| crystal | symmetry | case | functional | calculated energy gap [eV] | measured |
|---|---|---|---|---|---|
| W3MoSe2Te6 | #156 | - | r2SCAN+rVV10 | 0.37 | - |
| Nb2CP2 | #12 | - | HSE06+D3(BJ) | 0.00 | - |
| CaMg2Sb2 | #164 | - | BLYP | 1.14 | - |
| V3PdN | #221 | - | GAM | 0.00 | - |
| CuAgHgSnSe2Te2 | #5 | -0.8% (010) biaxial strain | r2SCAN+D3(BJ)+SOC | 0.00 | - |
| Nb2Ru2CN | #44 | - | HSE12s+SOC | 0.00 | - |
| ZnO | #131 | - | MS-B86bl | 0.00 | ZnO (phase not stated): band gap = 3.4 eV (bulk, experimental value) |
| Ba5SSe4 | #71 | under uniaxial strain of +2.4% in the [010] direction | DFT-r2SCAN | 2.40 | - |